First-principles data

| Formula | Space group | Method | Result |
|---|---|---|---|
| (01-18)-oriented AgAc2CaAs3 surface | R3m | r²SCAN+rVV10 | surface energy 0.8 J/m² |
| (11-20)-oriented SnIn4Fe6MnO18 surface | P312 | r²SCAN+U | ionization potential 5.4 eV |
| Nb7Fe4Ge2 | C2/m | DFT (r2SCAN) | bulk modulus 177 GPa |
| Li5B7H26 | P21/c | DFT (r2SCAN) | density 0.73 g/cm³; energy above competing phases 30 meV/atom; cohesive energy 3.24 eV/atom |